Calculated properties

r2SCAN+D4 gives SbPO2F4 in P21 a net magnetization of 0.00 μB per atom.

r2SCAN+U+rVV10 gives AsFeHLiO5 in P-1, #2 a net magnetization of 0.00 μB per atom.

PBE gives mercury selenide (HgSe) in Pnma, #62 a net magnetization of 0.00 μB per atom.

r2SCAN+rVV10 gives potassium nickel aluminum oxide (KNi2AlO6) in P63/mcm, #193 a net magnetization of 0.00 μB per atom.

r2SCAN gives NaNO3 in Cmcm a net magnetization of 0.00 μB per atom.

r2SCAN+rVV10 predicts that Be11C4N2 in Pm, #6 has a net magnetization of 0.00 μB per atom.

PBE+U gives beta-Mn2V2O7 in C2/m (remark: the magnetic order is undecided) a net magnetization of 0.91 μB per atom.

r2SCAN+rVV10 gives Li3Cr2TcO6 in C2/m a net magnetization of 0.00 μB per atom.